DFT results

Calculations on ZrMgO3 in P4mm with r²SCAN yield a mass density of 3.832 g/cm³, a mean nearest-neighbour distance of 2.008 Å, an a-axis length of 3.922 Å, a c of 4.606 Å and an average distance from the Zr site to its 5 nearest neighbors of 2.033 Å.
With PBEsol, we obtain for ordered In0.25Al0.75Sb in Amm2 a mass density of 4.637 g/cm³, a mean nearest-neighbour distance of 2.686 Å, an a-axis length of 4.426 Å, a b-axis lattice constant of 8.846 Å, a c of 12.49 Å and an average distance from the In site to its 4 nearest neighbors of 2.783 Å.